Relaxed structures from a DFT study of an O vacancy in a stack of monoclinic HfO2(001) between Ti3AlC(001) electrodes

They can include metastable forms and reference structures, such as a clean host or a free molecule. Learned potentials proposed many of the starting structures, and made any amorphous part.

A periodic cell (Al24C16Hf60O119Ti56, net moment 0.4 μB), relaxed in r2SCAN:
275
Lattice="11.465 0 0 0.1213 11.555 0 -0.1703 -0.0264 27.0617" pbc="T T T"
Al 5.268 0.037 0.01
Ti 5.623 3.122 -0.001
Ti 2.596 6.074 0.037
Al 8.378 8.84 0.015
Al 11.005 0.035 0.052
Al 8.288 3.094 0.224
Al 5.441 5.794 0.209
Al 2.544 8.813 0.172
Ti 1.076 1.586 1.827
Ti 6.873 10.223 1.833
Ti 3.907 1.579 1.856
Ti 1.111 4.429 1.88
Ti 9.724 7.318 1.932
C 2.461 0.123 1.96
C 8.207 0.11 2.027
Ti 6.753 1.527 2.015
C 11.109 3 2.045
Ti 3.925 4.409 2.028
Ti 1.074 7.283 2.049
Ti 6.906 7.37 1.984
C 5.431 8.768 1.989
C 11.17 8.775 2.016
Ti 4.04 10.243 2.009
Ti 9.717 10.197 1.974
Ti 9.671 1.544 2.05
C 5.376 3.001 2.09
Ti 9.736 4.485 2.127
C 2.539 5.884 2.105
C 8.281 5.889 2.074
Ti 4.007 7.307 2.126
Ti 1.13 10.237 2.069
Ti 6.828 4.457 2.228
Ti 8.123 0.028 4.104
Al 5.336 0.107 4.114
Al 11.072 0.13 4.086
Ti 2.528 0.223 4.067
Al 2.508 2.994 4.129
Ti 11.225 3.044 4.143
Ti 11.083 8.699 4.114
Al 2.574 8.768 4.11
Al 8.297 8.773 4.121
Ti 5.53 8.853 4.099
Ti 5.283 2.91 4.175
Al 8.253 2.98 4.16
Ti 2.461 5.777 4.18
Al 5.406 5.893 4.175
Al 11.142 5.883 4.173
Ti 8.337 5.981 4.21
Ti 1.133 10.228 6.045
Ti 9.671 1.53 6.14
C 2.474 0.111 6.164
C 8.211 0.1 6.187
C 11.101 2.995 6.242
Ti 6.839 4.43 6.197
Ti 3.99 7.333 6.162
C 5.436 8.777 6.18
C 11.16 8.771 6.221
Ti 9.711 10.18 6.177
Ti 4.063 10.27 6.201
Ti 6.735 1.476 6.286
Ti 1.101 1.596 6.277
C 5.391 2.983 6.273
Ti 3.925 4.409 6.28
Ti 9.733 4.482 6.271
C 2.541 5.892 6.287
Ti 1.068 7.288 6.284
Ti 6.899 7.369 6.296
Ti 3.921 1.546 6.384
Ti 1.102 4.431 6.449
C 8.266 5.893 6.376
Ti 9.703 7.348 6.417
Ti 6.886 10.207 6.371
Al 2.566 8.88 8.026
Al 11.038 0.037 8.078
Al 8.276 2.919 8.068
Al 5.401 5.861 8.127
Al 5.301 0.066 8.347
Ti 8.283 0.175 8.298
Al 2.587 3.062 8.295
Al 11.095 5.861 8.269
Ti 5.379 8.609 8.263
Ti 11.316 8.962 8.348
Ti 2.388 11.544 8.271
Ti 11.1 2.754 8.378
Ti 5.345 3.188 8.352
Ti 2.65 6.154 8.434
Al 8.406 8.934 8.424
Ti 8.267 5.514 8.539
O 3.571 3.207 9.913
O 2.462 0.715 10.02
O 10.342 5.851 9.973
O 5.741 8.273 10.138
O 8.028 0.914 10.161
O 0.242 2.373 10.337
O 11.279 8.611 10.276
O 5.266 11.481 10.296
O 7.59 4.828 10.517
O 2.563 6.732 10.452
Hf 6.413 6.435 10.887
Hf 1.814 8.538 10.875
Hf 4.042 1.554 11.02
Hf 10.948 4.119 10.971
Hf 7.765 2.833 11.099
Hf 8.836 10.915 11.101
Hf 0.842 0.642 11.245
Hf 3.202 4.943 11.204
Hf 10.143 7.364 11.36
Hf 5.43 9.778 11.379
O 5.819 2.512 11.49
O 8.126 7.244 11.647
O 10.393 0.11 11.732
O 1.232 4.689 11.707
O 3.488 9.405 11.682
O 5.092 5.378 12.086
O 9.612 3.097 12.153
O 7.343 10.047 12.242
O 2.733 0.769 12.44
O 0.561 7.611 12.409
O 3.539 3.173 12.549
O 1.239 10.18 12.474
O 10.407 5.587 12.606
O 5.842 7.857 12.648
O 8.1 0.915 12.655
O 9.706 8.78 12.889
O 0.475 1.674 13.045
O 7.383 3.856 13.052
O 2.871 6.072 13.122
O 5.097 10.841 13.166
Hf 5.413 3.55 13.442
Hf 9.957 1.241 13.521
Hf 7.717 8.196 13.497
Hf 3.076 10.462 13.528
Hf 0.881 5.835 13.558
Hf 9.075 4.546 13.891
Hf 4.537 6.854 13.917
Hf 11.472 9.183 13.892
Hf 6.894 11.512 13.937
Hf 2.233 2.231 13.977
O 5.802 1.736 14.249
O 1.305 4.017 14.33
O 8.237 6.4 14.288
O 3.577 8.63 14.296
O 10.58 11.015 14.338
O 9.991 2.881 14.848
O 5.457 5.162 14.828
O 0.911 7.477 14.941
O 7.792 9.81 14.872
O 3.106 0.512 14.971
O 8.469 0.805 15.201
O 3.895 3.117 15.172
O 10.825 5.419 15.233
O 6.266 7.743 15.202
O 1.654 10.036 15.167
O 8.054 4.261 15.71
O 10.345 8.826 15.662
O 1.153 1.902 15.78
O 3.559 6.571 15.803
O 5.906 11.219 15.806
Hf 4.779 1.428 16.136
Hf 0.241 3.741 16.148
Hf 7.147 6.064 16.133
Hf 9.48 10.673 16.124
Hf 2.574 8.338 16.153
Hf 8.53 2.455 16.532
Hf 1.64 0.101 16.584
Hf 3.971 4.735 16.555
Hf 10.883 7.064 16.551
Hf 6.316 9.372 16.56
O 6.524 2.171 16.889
O 1.954 4.482 16.915
O 4.308 9.106 16.906
O 8.887 6.688 16.979
O 11.217 11.321 16.954
O 10.415 2.775 17.486
O 5.876 5.029 17.502
O 1.295 7.297 17.542
O 8.218 9.65 17.518
O 3.54 0.39 17.553
O 8.832 0.572 17.781
O 4.25 2.852 17.772
O 6.619 7.491 17.805
O 2.049 9.769 17.83
O 1.266 1.104 18.41
O 8.159 3.499 18.352
O 3.624 5.699 18.427
O 10.507 8.136 18.353
O 5.949 10.337 18.425
Hf 6.16 3.156 18.73
Hf 10.72 0.82 18.754
Hf 1.587 5.435 18.774
Hf 8.504 7.78 18.784
Hf 3.948 10.07 18.788
Hf 9.905 4.177 19.145
Hf 3.013 1.81 19.186
Hf 5.347 6.466 19.188
Hf 0.77 8.749 19.206
Hf 7.692 11.086 19.176
O 6.632 1.34 19.525
O 2.01 3.574 19.508
O 4.353 8.233 19.543
O 11.363 10.59 19.622
O 9.07 6.031 19.664
O 10.771 2.492 20.039
O 1.667 7.083 20.143
O 3.903 0.132 20.152
O 6.279 4.774 20.159
O 8.583 9.407 20.157
O 4.693 2.736 20.347
O 9.255 0.403 20.37
O 0.136 5.028 20.413
O 7.029 7.349 20.415
O 2.465 9.642 20.538
O 8.812 3.854 20.948
O 11.14 8.413 21.009
O 6.651 10.805 21.009
O 1.967 1.479 21.079
O 4.365 6.173 21.057
Hf 5.537 1.009 21.337
Hf 1.005 3.301 21.334
Hf 7.932 5.654 21.433
Hf 3.403 7.942 21.436
Hf 10.292 10.288 21.407
Hf 9.242 2.048 21.719
Hf 4.858 4.324 21.792
Hf 0.236 6.641 21.818
Hf 7.107 8.993 21.83
Hf 2.47 11.222 21.925
O 2.804 3.948 22.11
O 7.284 1.641 22.22
O 5.095 8.733 22.208
O 0.514 10.896 22.381
O 11.137 2.276 22.509
O 9.736 5.964 22.5
O 2.107 6.857 22.671
O 4.244 0.033 22.784
O 6.686 4.639 22.826
O 9.068 9.224 22.765
O 9.561 0.229 22.943
O 5.034 2.455 22.892
O 7.431 7.195 22.971
O 0.539 4.725 23.115
O 2.846 9.338 23.29
O 8.86 3.144 23.572
O 11.327 7.762 23.603
O 4.434 5.31 23.665
O 6.781 10.076 23.673
O 1.94 0.71 23.87
Hf 2.484 4.876 23.92
Hf -0.066 0.849 23.974
Hf 6.975 2.54 24.085
Hf 9.317 7.377 24.054
Hf 4.802 9.785 24.112
Hf 3.774 1.586 24.323
Hf 10.307 4.302 24.28
Hf 6.139 6.173 24.424
Hf 8.646 10.671 24.376
Hf 1.614 8.142 24.498
O 5.333 7.976 24.87
O 7.618 0.814 24.958
O 2.65 3.206 25.017
O 8.178 5.96 25.009
O 11.133 2.604 25.052
O 2.242 6.392 25.174
O 5.353 2.374 25.307
O 10.562 11.241 25.315
O 9.042 8.856 25.416
O 4.297 11.453 25.413
Al 2.408 3.035 26.946
Ti 5.171 8.491 26.905
Ti 2.525 11.436 26.928
Ti 7.911 0.372 26.988
Ti 10.872 3.024 26.959
Ti 7.989 5.682 26.976
Al 10.889 5.818 26.951
Ti 11.033 8.722 26.976

A periodic cell (Al24C16Hf60O119Ti56, net moment 0.5 μB), relaxed in r2SCAN:
275
Lattice="11.465 0 0 0.1213 11.555 0 -0.1703 -0.0264 27.0617" pbc="T T T"
Al 5.267 0.036 0.01
Ti 5.623 3.123 -0.002
Ti 2.597 6.073 0.037
Al 8.38 8.84 0.017
Al 11.004 0.034 0.051
Al 8.288 3.093 0.224
Al 5.441 5.794 0.209
Al 2.546 8.812 0.173
Ti 1.075 1.585 1.826
Ti 6.873 10.223 1.832
Ti 3.907 1.578 1.855
Ti 1.111 4.428 1.88
Ti 9.724 7.317 1.932
C 2.461 0.123 1.96
C 8.207 0.11 2.026
Ti 6.753 1.526 2.013
Ti 9.671 1.543 2.049
C 11.109 2.999 2.046
Ti 3.925 4.408 2.027
Ti 1.075 7.282 2.048
Ti 6.907 7.37 1.984
C 5.432 8.767 1.989
C 11.17 8.774 2.017
Ti 4.04 10.242 2.008
Ti 9.717 10.197 1.975
C 5.376 3.001 2.089
Ti 9.737 4.484 2.127
C 2.54 5.883 2.106
C 8.281 5.888 2.074
Ti 4.007 7.306 2.126
Ti 1.13 10.237 2.068
Ti 6.828 4.456 2.227
Ti 8.123 0.028 4.103
Al 5.336 0.107 4.112
Al 11.072 0.13 4.086
Ti 2.528 0.222 4.066
Al 2.508 2.994 4.129
Ti 11.225 3.043 4.143
Ti 11.084 8.697 4.115
Al 2.574 8.768 4.109
Al 8.297 8.772 4.121
Ti 5.531 8.852 4.099
Ti 5.283 2.909 4.174
Al 8.254 2.979 4.16
Ti 2.462 5.777 4.18
Al 5.406 5.893 4.175
Al 11.142 5.882 4.174
Ti 8.337 5.98 4.21
Ti 1.133 10.227 6.044
Ti 9.671 1.53 6.141
C 2.474 0.111 6.163
C 8.211 0.1 6.185
C 11.102 2.994 6.242
Ti 6.84 4.429 6.196
Ti 3.99 7.332 6.162
C 5.436 8.777 6.18
C 11.16 8.771 6.222
Ti 9.711 10.18 6.175
Ti 4.063 10.27 6.2
Ti 6.735 1.476 6.285
Ti 1.101 1.595 6.276
C 5.391 2.983 6.272
Ti 3.926 4.409 6.28
Ti 9.733 4.481 6.271
C 2.541 5.891 6.287
Ti 1.069 7.287 6.285
Ti 6.899 7.368 6.298
Ti 3.921 1.546 6.383
Ti 1.102 4.431 6.449
C 8.266 5.892 6.378
Ti 9.704 7.346 6.418
Ti 6.886 10.207 6.369
Al 2.566 8.88 8.025
Al 11.039 0.037 8.076
Al 8.275 2.917 8.069
Al 5.402 5.86 8.129
Al 5.301 0.066 8.345
Ti 8.286 0.17 8.295
Al 2.587 3.062 8.293
Al 11.096 5.86 8.27
Ti 5.379 8.609 8.263
Ti 11.315 8.962 8.348
Ti 2.389 11.544 8.27
Ti 11.101 2.753 8.378
Ti 5.345 3.186 8.351
Ti 2.651 6.155 8.434
Al 8.405 8.934 8.417
Ti 8.271 5.511 8.541
O 3.571 3.206 9.913
O 2.461 0.712 10.021
O 10.337 5.848 9.972
O 5.742 8.275 10.138
O 8.031 0.923 10.156
O 0.241 2.37 10.337
O 11.277 8.605 10.275
O 5.268 11.483 10.296
O 7.593 4.831 10.525
O 2.565 6.733 10.453
Hf 6.413 6.435 10.887
Hf 1.814 8.538 10.874
Hf 4.041 1.554 11.02
Hf 10.949 4.116 10.972
Hf 7.763 2.837 11.099
Hf 8.831 10.924 11.101
Hf 0.842 0.638 11.246
Hf 3.203 4.943 11.203
Hf 10.145 7.359 11.363
Hf 5.43 9.779 11.377
O 5.818 2.512 11.492
O 8.127 7.251 11.642
O 10.392 0.109 11.732
O 1.232 4.692 11.706
O 3.487 9.405 11.682
O 5.093 5.377 12.088
O 9.611 3.096 12.155
O 7.343 10.049 12.242
O 2.732 0.769 12.44
O 0.563 7.611 12.41
O 3.537 3.173 12.548
O 1.238 10.181 12.474
O 10.408 5.586 12.607
O 5.843 7.857 12.648
O 8.099 0.915 12.653
O 9.708 8.776 12.893
O 0.474 1.673 13.045
O 7.383 3.854 13.056
O 2.871 6.071 13.123
O 5.096 10.842 13.165
Hf 5.412 3.551 13.442
Hf 9.956 1.241 13.521
Hf 7.717 8.197 13.496
Hf 3.076 10.462 13.528
Hf 0.882 5.835 13.559
Hf 9.075 4.546 13.892
Hf 4.537 6.855 13.917
Hf 11.472 9.183 13.892
Hf 6.892 11.513 13.938
Hf 2.232 2.231 13.976
O 5.8 1.736 14.25
O 1.305 4.016 14.328
O 8.236 6.4 14.287
O 3.577 8.629 14.296
O 10.579 11.015 14.338
O 9.991 2.881 14.849
O 5.457 5.163 14.83
O 0.91 7.478 14.94
O 7.791 9.811 14.872
O 3.105 0.513 14.971
O 8.467 0.806 15.201
O 3.894 3.118 15.172
O 10.825 5.419 15.234
O 6.266 7.743 15.202
O 1.654 10.037 15.167
O 8.056 4.262 15.713
O 10.345 8.827 15.663
O 1.152 1.902 15.779
O 3.559 6.571 15.804
O 5.905 11.219 15.806
Hf 4.778 1.428 16.136
Hf 0.241 3.742 16.148
Hf 7.146 6.065 16.133
Hf 9.479 10.674 16.124
Hf 2.573 8.339 16.153
Hf 8.529 2.455 16.532
Hf 1.639 0.102 16.584
Hf 3.97 4.735 16.555
Hf 10.882 7.065 16.551
Hf 6.315 9.373 16.56
O 6.523 2.172 16.889
O 1.952 4.485 16.913
O 4.307 9.106 16.906
O 8.887 6.687 16.98
O 11.216 11.322 16.953
O 10.414 2.777 17.486
O 5.875 5.029 17.502
O 1.294 7.296 17.541
O 8.217 9.651 17.518
O 3.539 0.39 17.553
O 8.832 0.573 17.782
O 4.249 2.852 17.772
O 6.618 7.491 17.805
O 2.048 9.768 17.83
O 1.265 1.104 18.409
O 8.159 3.499 18.354
O 3.623 5.697 18.427
O 10.507 8.135 18.354
O 5.948 10.337 18.425
Hf 6.159 3.156 18.73
Hf 10.72 0.82 18.754
Hf 1.585 5.435 18.774
Hf 8.504 7.779 18.784
Hf 3.947 10.07 18.788
Hf 9.905 4.176 19.145
Hf 3.012 1.81 19.186
Hf 5.345 6.465 19.189
Hf 0.769 8.749 19.207
Hf 7.69 11.086 19.176
O 6.631 1.341 19.526
O 2.006 3.573 19.505
O 4.352 8.233 19.543
O 11.362 10.591 19.622
O 9.07 6.031 19.665
O 10.769 2.491 20.04
O 1.666 7.083 20.142
O 3.901 0.132 20.153
O 6.278 4.773 20.159
O 8.581 9.407 20.157
O 4.69 2.736 20.347
O 9.254 0.402 20.371
O 0.133 5.028 20.413
O 7.029 7.348 20.414
O 2.463 9.641 20.538
O 8.809 3.854 20.949
O 11.138 8.413 21.009
O 6.649 10.805 21.009
O 1.965 1.479 21.078
O 4.364 6.173 21.056
Hf 5.535 1.009 21.338
Hf 1.004 3.301 21.334
Hf 7.932 5.653 21.431
Hf 3.402 7.942 21.436
Hf 10.291 10.288 21.407
Hf 9.24 2.048 21.718
Hf 4.857 4.324 21.793
Hf 0.234 6.641 21.818
Hf 7.106 8.993 21.829
Hf 2.469 11.222 21.925
O 2.801 3.95 22.108
O 7.282 1.641 22.221
O 5.093 8.734 22.207
O 0.513 10.894 22.381
O 11.136 2.277 22.509
O 9.734 5.963 22.5
O 2.105 6.857 22.671
O 4.243 0.032 22.784
O 6.685 4.639 22.826
O 9.066 9.225 22.764
O 9.56 0.23 22.943
O 5.031 2.455 22.892
O 7.43 7.194 22.97
O 0.537 4.726 23.118
O 2.845 9.337 23.291
O 8.859 3.143 23.573
O 11.325 7.763 23.601
O 4.433 5.311 23.664
O 6.78 10.076 23.672
O 1.938 0.709 23.869
Hf 2.483 4.878 23.919
Hf -0.067 0.849 23.974
Hf 6.973 2.541 24.085
Hf 9.313 7.38 24.051
Hf 4.801 9.784 24.112
Hf 3.772 1.585 24.325
Hf 10.304 4.301 24.281
Hf 6.139 6.172 24.425
Hf 8.644 10.672 24.377
Hf 1.612 8.142 24.498
O 5.338 7.977 24.87
O 7.617 0.815 24.959
O 2.649 3.207 25.016
O 8.18 5.963 25.01
O 11.132 2.603 25.051
O 2.243 6.393 25.174
O 5.352 2.372 25.308
O 10.563 11.237 25.313
O 9.038 8.855 25.415
O 4.296 11.451 25.413
Al 2.407 3.034 26.946
Ti 5.171 8.49 26.906
Ti 2.524 11.434 26.927
Ti 7.911 0.372 26.988
Ti 10.871 3.024 26.96
Ti 7.99 5.68 26.976
Al 10.891 5.818 26.953
Ti 11.034 8.721 26.977

A periodic cell (Al24C16Hf60O119Ti56, net moment 3.5 μB), relaxed in HSE06:
275
Lattice="11.465 0 0 0.1213 11.555 0 -0.1703 -0.0264 27.0617" pbc="T T T"
Al 5.242 0.05 0.027
Ti 5.61 3.13 0.008
Al 8.383 8.83 0.031
Al 10.98 0.022 0.064
Ti 2.575 6.074 0.056
Al 8.266 3.107 0.231
Al 5.404 5.798 0.233
Al 2.523 8.808 0.193
Ti 1.052 1.581 1.834
Ti 6.853 10.222 1.815
Ti 3.881 1.576 1.857
Ti 1.087 4.423 1.883
Ti 9.704 7.315 1.941
C 2.437 0.122 1.988
C 8.187 0.109 2.035
Ti 6.728 1.519 2.008
Ti 9.644 1.544 2.046
Ti 3.898 4.407 2.039
Ti 6.885 7.377 1.991
C 5.407 8.77 2.007
C 11.145 8.776 2.049
Ti 9.693 10.199 1.986
Ti 4.027 10.255 2.012
C 5.354 3 2.078
C 11.085 2.994 2.056
Ti 9.716 4.484 2.123
C 2.514 5.882 2.105
C 8.257 5.89 2.095
Ti 1.045 7.278 2.056
Ti 3.976 7.313 2.135
Ti 1.114 10.236 2.08
Ti 6.802 4.458 2.231
Ti 8.092 0.02 4.097
Al 5.315 0.103 4.108
Al 11.05 0.131 4.089
Ti 2.515 0.224 4.074
Ti 5.241 2.898 4.146
Al 2.478 2.989 4.122
Al 8.235 2.976 4.149
Ti 11.207 3.054 4.141
Ti 11.053 8.69 4.129
Al 2.552 8.765 4.113
Al 8.27 8.771 4.123
Ti 5.517 8.861 4.102
Ti 2.417 5.764 4.167
Al 5.38 5.899 4.163
Al 11.114 5.88 4.173
Ti 8.326 5.989 4.213
Ti 1.114 10.218 6.039
Ti 9.651 1.527 6.139
Ti 3.969 7.328 6.147
C 2.451 0.108 6.16
C 8.188 0.098 6.174
C 5.367 2.98 6.21
C 11.076 2.995 6.226
Ti 6.812 4.425 6.159
C 5.411 8.774 6.173
C 11.132 8.763 6.227
Ti 9.693 10.182 6.165
Ti 4.044 10.268 6.19
Ti 6.707 1.472 6.256
Ti 1.081 1.599 6.269
Ti 3.891 4.398 6.253
Ti 9.714 4.485 6.285
C 2.519 5.886 6.263
Ti 1.041 7.278 6.278
Ti 6.864 7.358 6.298
Ti 6.86 10.206 6.348
Ti 3.898 1.546 6.372
C 8.237 5.89 6.356
Ti 9.676 7.339 6.438
Ti 1.077 4.429 6.461
Al 8.235 2.897 8.034
Al 2.545 8.882 8.001
Al 11.029 0.029 8.054
Al 5.362 5.832 8.127
Ti 5.356 8.591 8.241
Ti 2.253 -0.008 8.257
Al 5.295 0.074 8.335
Ti 8.274 0.16 8.269
Al 2.588 3.066 8.277
Ti 5.357 3.094 8.296
Al 11.073 5.862 8.265
Ti 11.308 8.958 8.337
Ti 11.088 2.752 8.357
Ti 2.611 6.149 8.409
Al 8.374 8.946 8.381
Ti 8.2 5.49 8.506
O 3.531 3.237 9.922
O 2.464 0.711 9.998
O 10.446 5.843 10.007
O 8.071 0.974 10.127
O 5.76 8.29 10.106
O 0.226 2.356 10.304
O 11.271 8.601 10.267
O 5.277 11.456 10.292
O 2.538 6.719 10.425
O 7.615 4.861 10.514
Hf 6.425 6.452 10.872
Hf 1.814 8.534 10.867
Hf 4.076 1.575 10.961
Hf 10.984 4.103 10.978
Hf 7.741 2.875 11.079
Hf 8.828 10.978 11.089
Hf 0.861 0.636 11.233
Hf 3.223 4.957 11.205
Hf 10.17 7.345 11.37
Hf 5.445 9.769 11.379
O 5.831 2.485 11.569
O 8.151 7.277 11.62
O 10.409 0.102 11.732
O 1.258 4.671 11.724
O 3.5 9.386 11.677
O 9.605 3.105 12.136
O 5.11 5.387 12.079
O 7.368 10.052 12.235
O 2.755 0.775 12.414
O 0.582 7.611 12.408
O 3.557 3.187 12.548
O 1.258 10.178 12.467
O 8.124 0.897 12.65
O 10.438 5.573 12.617
O 5.868 7.854 12.633
O 9.734 8.737 12.926
O 0.491 1.685 13.02
O 7.392 3.874 13.045
O 2.892 6.081 13.109
O 5.118 10.832 13.162
Hf 5.426 3.541 13.449
Hf 9.977 1.242 13.512
Hf 7.744 8.2 13.488
Hf 3.097 10.469 13.513
Hf 0.906 5.833 13.561
Hf 9.084 4.546 13.889
Hf 4.557 6.861 13.916
Hf 0.026 9.187 13.899
Hf 6.907 11.513 13.943
Hf 2.253 2.235 13.96
O 5.831 1.737 14.277
O 1.329 4.02 14.34
O 8.247 6.398 14.283
O 3.597 8.635 14.299
O 10.596 11.018 14.339
O 10.002 2.883 14.842
O 5.465 5.171 14.834
O 0.922 7.482 14.941
O 7.806 9.812 14.872
O 3.118 0.521 14.96
O 8.49 0.806 15.198
O 3.916 3.113 15.174
O 10.851 5.418 15.237
O 6.286 7.743 15.196
O 1.68 10.039 15.162
O 8.067 4.259 15.707
O 10.376 8.837 15.676
O 1.163 1.899 15.761
O 3.566 6.569 15.792
O 5.917 11.212 15.802
Hf 4.796 1.425 16.137
Hf 0.259 3.736 16.145
Hf 7.16 6.061 16.127
Hf 2.59 8.339 16.147
Hf 9.497 10.672 16.123
Hf 8.541 2.453 16.535
Hf 1.65 0.106 16.579
Hf 3.981 4.737 16.557
Hf 10.895 7.063 16.555
Hf 6.329 9.369 16.563
O 6.539 2.164 16.905
O 1.966 4.479 16.924
O 4.322 9.1 16.916
O 8.9 6.693 16.979
O 11.232 11.328 16.956
O 10.423 2.776 17.488
O 5.885 5.031 17.506
O 1.306 7.303 17.544
O 8.226 9.653 17.521
O 3.545 0.393 17.552
O 8.851 0.569 17.782
O 4.269 2.85 17.776
O 6.636 7.487 17.803
O 2.066 9.768 17.829
O 1.279 1.114 18.401
O 8.174 3.499 18.353
O 3.636 5.707 18.42
O 10.521 8.128 18.358
O 5.961 10.343 18.42
Hf 6.176 3.157 18.733
Hf 10.736 0.823 18.753
Hf 1.602 5.44 18.774
Hf 8.52 7.777 18.782
Hf 3.963 10.072 18.785
Hf 3.024 1.815 19.188
Hf 9.917 4.179 19.152
Hf 5.358 6.469 19.192
Hf 0.783 8.751 19.209
Hf 7.701 11.09 19.18
O 6.65 1.344 19.541
O 2.026 3.581 19.517
O 4.368 8.237 19.553
O 11.37 10.588 19.621
O 9.078 6.028 19.671
O 10.779 2.492 20.051
O 3.905 0.138 20.156
O 6.284 4.776 20.165
O 1.674 7.085 20.151
O 8.589 9.409 20.161
O 9.27 0.403 20.371
O 4.71 2.731 20.354
O 0.15 5.029 20.419
O 7.045 7.348 20.412
O 2.48 9.638 20.54
O 8.822 3.854 20.952
O 11.151 8.414 21.012
O 6.659 10.804 21.006
O 1.966 1.479 21.072
O 4.372 6.171 21.053
Hf 5.55 1.01 21.345
Hf 1.019 3.303 21.332
Hf 7.94 5.654 21.437
Hf 3.413 7.938 21.435
Hf 10.295 10.28 21.401
Hf 9.24 2.047 21.724
Hf 4.867 4.322 21.802
Hf 0.235 6.642 21.829
Hf 7.115 8.993 21.836
Hf 2.483 11.227 21.921
O 2.818 3.941 22.12
O 7.29 1.647 22.239
O 5.101 8.733 22.219
O 0.522 10.898 22.369
O 11.128 2.316 22.544
O 9.74 5.973 22.514
O 2.109 6.866 22.684
O 4.25 0.036 22.786
O 6.687 4.656 22.838
O 9.071 9.232 22.774
O 9.572 0.226 22.938
O 5.044 2.453 22.909
O 7.443 7.192 22.962
O 0.57 4.728 23.101
O 2.854 9.336 23.302
O 8.864 3.141 23.583
O 11.331 7.757 23.621
O 4.435 5.325 23.656
O 6.789 10.08 23.669
O 1.949 0.709 23.849
Hf 2.502 4.884 23.925
Hf -0.058 0.816 23.954
Hf 6.977 2.544 24.113
Hf 9.314 7.369 24.079
Hf 4.813 9.795 24.109
Hf 3.772 1.585 24.343
Hf 10.386 4.198 24.262
Hf 6.126 6.205 24.436
Hf 8.659 10.674 24.385
Hf 1.619 8.137 24.502
O 5.318 7.999 24.895
O 7.624 0.809 24.976
O 2.652 3.214 25.017
O 11.161 2.534 25.09
O 8.089 6.107 25.103
O 2.227 6.385 25.197
O 5.351 2.372 25.323
O 10.583 11.223 25.303
O 9.019 8.872 25.413
O 4.306 11.444 25.408
Al 10.846 5.794 26.937
Ti 5.152 8.512 26.93
Ti 2.499 11.453 26.947
Ti 7.886 0.377 27.005
Al 2.39 3.03 26.96
Ti 10.863 3.007 26.979
Ti 7.93 5.7 27.022
Ti 11.048 8.716 27.028
